Calculated properties

crystal	symmetry	theory	result
Na5AgCl6	No. 12	r²SCAN with spin–orbit coupling	spin-splitting energy ΔE (VB) 0.00 meV; valence-band linear Rashba/Dresselhaus spin-splitting coefficient 0.00 eV Å; CB spin splitting 0.00 meV; linear spin-splitting coefficient of the conduction band 0.00 eV Å
NaAlTe2	No. 122	r²SCAN with spin–orbit coupling	spin-splitting energy ΔE (VB) 10 meV; valence-band linear Rashba/Dresselhaus spin-splitting coefficient 0.26 eV Å; CB spin splitting 0.00 meV
SnIrSe	P21/c	r²SCAN with spin–orbit coupling	spin-splitting energy ΔE (VB) 0.00 meV; valence-band linear Rashba/Dresselhaus spin-splitting coefficient 0.00 eV Å; CB spin splitting 0.00 meV; linear spin-splitting coefficient of the conduction band 0.00 eV Å
magnesium sulfate	No. 31	r²SCAN with spin–orbit coupling	spin-splitting energy ΔE (VB) 0.00 meV; CB spin splitting 0.00 meV
C6H11N7O4	No. 2	r²SCAN with spin–orbit coupling	spin-splitting energy ΔE (VB) 0.00 meV; valence-band linear Rashba/Dresselhaus spin-splitting coefficient 0.00 eV Å; CB spin splitting 0.00 meV; linear spin-splitting coefficient of the conduction band 0.00 eV Å
Rb3MgCd2Cl9	No. 164	r²SCAN with spin–orbit coupling	spin-splitting energy ΔE (VB) 0.00 meV; valence-band linear Rashba/Dresselhaus spin-splitting coefficient 0.00 eV Å; CB spin splitting 0.00 meV; linear spin-splitting coefficient of the conduction band 0.00 eV Å
Cs2HgSe2	No. 55	r²SCAN with spin–orbit coupling	spin-splitting energy ΔE (VB) 0.00 meV; valence-band linear Rashba/Dresselhaus spin-splitting coefficient 0.00 eV Å; CB spin splitting 0.00 meV; linear spin-splitting coefficient of the conduction band 0.00 eV Å
FrRbSb3	No. 69	r²SCAN with spin–orbit coupling	spin-splitting energy ΔE (VB) 0.00 meV; valence-band linear Rashba/Dresselhaus spin-splitting coefficient 0.00 eV Å; CB spin splitting 0.00 meV; linear spin-splitting coefficient of the conduction band 0.00 eV Å
K5NaCl6	No. 12	r²SCAN with spin–orbit coupling	spin-splitting energy ΔE (VB) 0.00 meV; valence-band linear Rashba/Dresselhaus spin-splitting coefficient 0.00 eV Å; CB spin splitting 0.00 meV; linear spin-splitting coefficient of the conduction band 0.00 eV Å
CsIOF4	No. 62	r²SCAN with spin–orbit coupling	spin-splitting energy ΔE (VB) 0.00 meV; valence-band linear Rashba/Dresselhaus spin-splitting coefficient 0.00 eV Å; CB spin splitting 0.00 meV; linear spin-splitting coefficient of the conduction band 0.00 eV Å
Rb3Y2ScTe6	No. 12	r²SCAN with spin–orbit coupling	spin-splitting energy ΔE (VB) 0.00 meV; valence-band linear Rashba/Dresselhaus spin-splitting coefficient 0.00 eV Å; CB spin splitting 0.00 meV; linear spin-splitting coefficient of the conduction band 0.00 eV Å
RbCdGeP2	No. 2	r²SCAN with spin–orbit coupling	spin-splitting energy ΔE (VB) 0.00 meV; valence-band linear Rashba/Dresselhaus spin-splitting coefficient 0.00 eV Å; CB spin splitting 0.00 meV; linear spin-splitting coefficient of the conduction band 0.00 eV Å